First-principles data

HfCo$_{4}$Ge$_{6}$ (hafnium cobalt germanide) [I-42m, no. 121]
functional: r2SCAN
density of states at the Fermi level with spin-orbit coupling: 0.51 per eV per atom

Zr4NbN4 [I4/m]
functional: r2SCAN
Zr 4d PDOS at E$_{F}$ (states/eV/Zr atom): 0.39
Nb 4d PDOS at E$_{F}$ (states/eV/Nb atom): 0.89
N 2p PDOS at E$_{F}$ (states/eV/N atom): 0.098

TiGaGe (titanium gallium germanide) [Cmcm, no. 63]
functional: r2SCAN
DOS(E$_{F}$): 0.50 per eV per atom

Rb$_{2}$Ag$_{2}$ThSe$_{4}$ (rubidium silver thorium selenide) [C2/m, no. 12]
functional: r²SCAN+rVV10
m$_{e}$*[010]: 0.51 m_0
electron mass 13° off the c-axis: 0.62 m_0
effective mass of conduction electrons along a direction inclined 13° to the reciprocal lattice vector a*: 2.0 m_0